Computed values

* monoclinic Zn2PoO3Cl2 [P2_1/m, No. 11]: r²SCAN+rVV10 magnetic moment 0.00 μ_B/atom
* orthorhombic SiTe [Cmc2_1, No. 36]: r²SCAN+rVV10 magnetic moment 0.00 μ_B/atom
* ScWC2 [R-3m]: DFT (r2SCAN) magnetic moment 0.00 μ_B/atom
* CaCeV2O8 [I-4m2]: r²SCAN+rVV10 magnetic moment 0.00 μ_B/atom
* LiBe2GaS4 [I-42m]: DFT (r2SCAN) magnetic moment 0.00 μ_B/atom
* K2PbO2 [P-1]: DFT (r2SCAN) magnetic moment 0.00 μ_B/atom
* Ba2CdZn [Fm-3m]: r²SCAN+rVV10 magnetic moment 0.00 μ_B/atom
* triclinic Zn19Si9O36(SO4) [P1, No. 1]: DFT (r2SCAN) magnetic moment 0.00 μ_B/atom
* monoclinic AlVO4 [C2/m, No. 12]: r²SCAN+rVV10 magnetic moment 0.00 μ_B/atom
* rhombohedral SnSb2Te3I2 [R-3m, No. 166]: r²SCAN+rVV10 magnetic moment 0.00 μ_B/atom
* rhombohedral ThUC2 [R-3m, No. 166]: DFT (r2SCAN) (remark: the magnetic order is undecided) magnetic moment 0.00 μ_B/atom
* monoclinic NbS2Cl2 [Cc, No. 9]: r²SCAN+rVV10 magnetic moment 0.00 μ_B/atom
* TaWSi4 [P4/mmm]: rev-vdW-DF2 magnetic moment 0.00 μ_B/atom
* Na2BeF4 [Fddd]: DFT (r2SCAN) magnetic moment 0.00 μ_B/atom
* tetragonal LaPtN [P4/mmm, No. 123]: DFT (r2SCAN) magnetic moment 0.00 μ_B/atom
* cubic ZnNiO2 [Fd-3m, No. 227]: r²SCAN+U magnetic moment 0.00 μ_B/atom
* BaSrB4C4 [P4/m]: DFT (r2SCAN) magnetic moment 0.00 μ_B/atom
* triclinic AlPN2 [P-1, No. 2]: DFT (r2SCAN) magnetic moment 0.00 μ_B/atom
* monoclinic ScO(CO2)(OH) [C2/m, No. 12]: DFT (r2SCAN) magnetic moment 0.00 μ_B/atom
* PtIn [P6/mmm]: r²SCAN+rVV10 magnetic moment 0.00 μ_B/atom
* tetragonal ordered Na0.5Li0.5In [P4/mmm, No. 123]: r²SCAN+rVV10 magnetic moment 0.00 μ_B/atom
* Ag2ZnSiS4 [Pc]: hybrid DFT (HSE06) magnetic moment 0.00 μ_B/atom
* rhombohedral BaPb3S4 [R-3m, No. 166]: DFT (r2SCAN) magnetic moment 0.00 μ_B/atom
* cubic LuIrH3 [Pm-3m, No. 221]: DFT-PBE magnetic moment 0.00 μ_B/atom